DFT results

## trigonal Pb5SnS4Se2(10-10) in P-3m1, trigonal, 3.6 Å thick film
PET-OMat-S (machine-learned potential) results
surface energy: 0.39 J/m²

## PtCu8 in I4/mmm, (001) surface, 7.3 Å film
PET-MAD-S 1.6 (machine-learned potential) results
surface energy: 1.79 J/m²

## orthorhombic magnesium nickel sulfide (Mg2NiS4) in Cmmm, orthorhombic
TPSS results
remark: doubtful: the gap is so narrow that the bands may be inverted
mean electron effective mass: 0.41 electron masses

## rhombohedral intermetallic BaSrZnAl in R3m, rhombohedral, lanthanum-on-strontium substitution, 1 out of 7
r²SCAN+SOC results
substitution energy: 0.02 eV